Within SevenNet-l3i5 (machine-learned potential), SrMnIrAs2 (No. 22) (+1.6% axial strain in the [001] direction) is found to have a ΔE vs. the undeformed cell of 1.088 meV per atom and a uniaxial stress σ (positive in tension) of 1.099 GPa. Within MACE-MPA-0 (machine-learned potential), CdO (Fm-3m) (-3% uniaxial strain along [001]) is found to have a ΔE vs. the undeformed cell of 4.931 meV per atom and a uniaxial stress σ (positive in tension) of -4.022 GPa. La2Cu2PbSn (P-6m2) (-1.6% biaxial strain in the (0001) plane) was studied in PET-OMAD-S (machine-learned potential), where its ΔE vs. the undeformed cell equals 5.156 meV per atom and its average in-plane normal stress (+ tensile, − compressive) equals -2.179 GPa. Within PBEsol, Hg3Be2S5 (No. 160) (-1% axial strain in the [0001] direction) is found to have a ΔE vs. the undeformed cell of 0.750 meV per atom and a uniaxial stress σ (positive in tension) of -1.141 GPa. YFeB (No. 129) (ε_biax = +3% in the (001) plane) was studied in MACE-MPA-0 (machine-learned potential), where its ΔE vs. the undeformed cell equals 12.70 meV per atom and its average in-plane normal stress (+ tensile, − compressive) equals 4.274 GPa. MgCd3SSe3 (No. 156) (ε_biax = -3% in the (0001) plane) was studied in SevenNet-0 (machine-learned potential), where its ΔE vs. the undeformed cell equals 12.64 meV per atom and its average in-plane normal stress (+ tensile, − compressive) equals -2.355 GPa. Within SevenNet-l3i5 (machine-learned potential), B2 cobalt monosilicide (+1.6% axial strain in the [001] direction) is found to have a ΔE vs. the undeformed cell of -0.638 meV per atom and a uniaxial stress σ (positive in tension) of -1.259 GPa. Hg4Se3Te (No. 160) (ε_biax = +1% in the (0001) plane) was studied in PBEsol, where its ΔE vs. the undeformed cell equals 1.496 meV per atom and its average in-plane normal stress (+ tensile, − compressive) equals 0.804 GPa. Within PET-OMAD-S (machine-learned potential), Pb7SnS6Se2 (No. 12) (ε_biax = -1% in the (100) plane) is found to have a ΔE vs. the undeformed cell of 0.935 meV per atom and an average in-plane normal stress (+ tensile, − compressive) of -0.560 GPa. Within PET-OMat-S (machine-learned potential), ZrV2C (No. 63) (ε_biax = +1.2% in the (010) plane) is found to have a ΔE vs. the undeformed cell of 3.860 meV per atom and an average in-plane normal stress (+ tensile, − compressive) of 4.012 GPa. Sr4AuZn3 (No. 25) (under biaxial strain of -3% in the (001) plane, other dimensions fixed) was studied in vdW-DF-C09 (remark: doubtful), where its ΔE vs. the undeformed cell equals 15.49 meV per atom. YCoGa5 (P4/mmm) (+1.5% biaxial strain in the (001) plane) was studied in MACE-MPA-0 (machine-learned potential), where its ΔE vs. the undeformed cell equals 3.849 meV per atom and its average in-plane normal stress (+ tensile, − compressive) equals 2.286 GPa. Sn2TiO4 (P42/mbc) (+4.5% biaxial strain in the (001) plane) was studied in PET-OMat-S (machine-learned potential), where its ΔE vs. the undeformed cell equals 16.55 meV per atom and its average in-plane normal stress (+ tensile, − compressive) equals 4.403 GPa. barium hexafluorostannate (No. 225) (ε_biax = +0.8% in the (111) plane) was studied in r2SCAN, where its ΔE vs. the undeformed cell equals 0.098 meV per atom and its average in-plane normal stress (+ tensile, − compressive) equals 0.153 GPa. lead dioxide (No. 62) (ε_biax = -1.5% in the (010) plane) was studied in r2SCAN, where its ΔE vs. the undeformed cell equals 3.942 meV per atom and its average in-plane normal stress (+ tensile, − compressive) equals -2.884 GPa. Within MACE-MPA-0 (machine-learned potential), Ba2PtO2F2 (No. 139) (ε_biax = -1.2% in the (110) plane) is found to have a ΔE vs. the undeformed cell of 1.786 meV per atom and an average in-plane normal stress (+ tensile, − compressive) of -1.337 GPa.